First-principles data

Crystal  Symmetry  System  Functional  Result
hexagonal PdCo3  P63/mmc, hexagonal  magnetic configuration: parallel  DFT (PBEsol)  density of states within about 0.2 eV of the Fermi level 0.646 states/eV per atom; spin polarisation near the Fermi level -57.44 %; largest spin moment on one atom 1.830 μB
tetragonal V3Pd2Pt  P4/mmm, tetragonal  +2.4% [110] uniaxial strain, lateral dimensions fixed  DFT (PBEsol)  density of states within about 0.2 eV of the Fermi level 0.901 states/eV per atom; energy relative to the unstrained cell 8.036 meV/atom; uniaxial stress, positive in tension 7.523 GPa